DFT results

[r²SCAN+U] Cr2(PO4)(P2O7) (C2/c, No. 15): 3d orbital population per Cr atom (occupied states) = 4.0, centre of gravity of the occupied Cr 3d states with respect to the top of the valence band = -2.94 eV, 3p orbital population per P atom (occupied states) = 1.1, centre of gravity of the occupied P 3p states with respect to the top of the valence band = -6.05 eV, 2p orbital population per O atom (occupied states) = 5.0, centre of gravity of the occupied O 2p states with respect to the top of the valence band = -3.79 eV
[r²SCAN+rVV10] La6Te3SeS2 (C2/m): formation energy = -2.12 eV per atom
[r²SCAN shifted to the HSE06 gap] RbNbO3 (P4mm): no(589 nm) = 2.05, real part of the refractive index for E ∥ c at 589 nm = 1.95
[r²SCAN shifted to the HSE06 gap] Li4PbPtO6 (C2, No. 5): long-wavelength index of refraction = 2.18, high-frequency relative permittivity = 4.74, index of refraction at 589 nm = 2.27, birefringence Δn at long wavelengths = 0.164, refractive-index anisotropy at 589 nm = 0.204, Abbe number = 16
[r2SCAN] Ta3NbIn2C2 (P3m1, No. 156): Fermi-level DOS projected onto Ta 5d orbitals (per eV per Ta atom) = 0.67, Fermi-level DOS projected onto Nb 4d orbitals (per eV per Nb atom) = 0.73, Fermi-level DOS projected onto In 5s orbitals (per eV per In atom) = 0.004, Fermi-level DOS projected onto In 5p orbitals (per eV per In atom) = 0.12, Fermi-level DOS projected onto C 2p orbitals (per eV per C atom) = 0.062
[r²SCAN+U+rVV10 shifted to the HSE06 gap] CsCrPuCl6 (C2, No. 5): principal refractive index at 589 nm (axis inclined 18° to c) = 1.64, nb(589 nm) = 1.68, real part of the refractive index at 589 nm with the electric field 21° off the a axis = 1.69
[r2SCAN] CrRuRh2 (Pmm2, No. 25): bulk elastic modulus = 248 GPa
[r²SCAN+rVV10] Ra3Nb2S7 (I4/mmm, No. 139): avg. Bader vol. (Ra) = 29.7 Å^3, avg. Bader vol. (Nb) = 12.3 Å^3, avg. Bader vol. (S) = 27.4 Å^3